Compound; System; Functional; Remark; Result
Ge(100)-2×1 with the dangling bond of every dimer atom saturated by one Cl; etch step (*Ge)2(*GeCl)GeCl + H2O(g) → (*Ge)2GeCl(OH) + *GeHCl (H2O breaking the Ge-Ge dimer bond), 1.28 nm² supercell; transition-state theory on r2SCAN+rVV10; this method missed its lab check on barriers; "base-10 logarithm of the reaction rate in s⁻¹ per unoccupied site, starting from the gaseous reactant at 1 Torr and 25 °C -11.4; base-10 logarithm of the reaction rate in s⁻¹ per unoccupied site, starting from the gaseous reactant at 1 Torr and 250 °C -5.8; base-10 logarithm of the reaction rate in s⁻¹ per unoccupied site, starting from the gaseous reactant at 1 Torr and 600 °C -2.6; log10 of the rate constant in s⁻¹ for reaction from the adsorbed state at 25 °C -7.4; log10 of the rate constant in s⁻¹ for reaction from the adsorbed state at 250 °C 0.8; log10 of the rate constant in s⁻¹ for reaction from the adsorbed state at 600 °C 5.1"
α-AlF3(01-12) at its fivefold site; ligand transfer F* + SiCl4 → Cl* + SiFCl3, which hands Cl to a top Al atom (originally bonded to 5 F), 1.92 nm² cell; transition-state theory on rev-vdW-DF2//r2SCAN+rVV10; "r2SCAN+rVV10 missed its lab check on barriers; the products lie above the transition state; this method's largest rise lies between other states"; "log10 of the rate per vacant site in s⁻¹ for barrier crossing from the gas phase, 1 Torr and 150 °C 2.2; log10 of the rate per vacant site in s⁻¹ for barrier crossing from the gas phase, 1 Torr and 250 °C 1.8; log10 of the rate per vacant site in s⁻¹ for barrier crossing from the gas phase, 1 Torr and 350 °C 1.6; log10 of the rate constant (s⁻¹) from the adsorbed state at 150 °C 8.3; log10 of the rate constant (s⁻¹) from the adsorbed state at 250 °C 9.0; log10 of the rate constant (s⁻¹) from the adsorbed state at 350 °C 9.4"